DFT (r2SCAN) predicts that Mg4IrCu (P4/mmm, tetragonal) has an electronic density of states near the Fermi level (within about 0.4 eV) of 0.271 states/eV per atom.
r2SCAN+D3(BJ) gives neutral Pt_Mg in MgSc3Pt2 (Pmc21, orthorhombic) (calculated in a cell of 24 atoms) an electronic density of states near the Fermi level (within about 0.4 eV) of 0.726 states/eV per atom.
hybrid DFT (HSE06) gives Ru substituting for Ir (next to 1 Au and 6 La) in La6Ir2CoAu (R3) (1 in 6) an electronic density of states near the Fermi level (within about 0.4 eV) of 0.626 states/eV per atom.
DFT (r2SCAN) gives neutral V_Pt (site 3 of 3) in PdPt3Ge2 (Pmc21, orthorhombic) (calculated in a cell of 24 atoms) an electronic density of states near the Fermi level (within about 0.4 eV) of 0.214 states/eV per atom.
DFT (r2SCAN) predicts that a neutral Ni vacancy in Pt4Ni3 (R3) (28-atom cell) has an electronic density of states near the Fermi level (within about 0.4 eV) of 1.038 states/eV per atom, a spin polarisation in the vicinity of the Fermi level of -49.87 %, a total spin moment m_s of the cell of 15.59 μ_B and a maximum site-projected spin moment of 1.036 μ_B.
DFT (r2SCAN) gives Ca2PdNi3As4 (P-4m2, tetragonal) an electronic density of states near the Fermi level (within about 0.4 eV) of 0.540 states/eV per atom.
DFT (r2SCAN) gives Ru_Ir (site 2 of 2) in Ti5Ir3 (P4/mmm, tetragonal) (1 out of 12) an electronic density of states near the Fermi level (within about 0.4 eV) of 0.616 states/eV per atom.
LDA+U predicts that Cu6InO8Cl (Fm-3m) has an electronic density of states near the Fermi level (within about 0.4 eV) of 0.458 states/eV per atom.
MS1 predicts that Nb_Hf in Hf2Zr3Sb3 (P63/mcm, hexagonal) (1 out of 8) has an electronic density of states near the Fermi level (within about 0.4 eV) of 0.803 states/eV per atom.
DFT-PBEsol gives Ti7VC4 (R3m, rhombohedral) an electronic density of states near the Fermi level (within about 0.4 eV) of 0.626 states/eV per atom, a G_Hill of 71.25 GPa, an aggregate Young's modulus Y (VRH) of 184.0 GPa, an elastic tensor component C11 of 284.5 GPa, an elastic tensor component C12 of 98.34 GPa and an elastic tensor component C13 of 66.17 GPa.
AM05 gives Lu_La in La2Fe2Al2C (C2/m, monoclinic) (1 out of 8) an electronic density of states near the Fermi level (within about 0.4 eV) of 0.765 states/eV per atom.
DFT (r2SCAN) predicts that Ta2Pt (I4/mcm, tetragonal) has an electronic density of states near the Fermi level (within about 0.4 eV) of 0.685 states/eV per atom.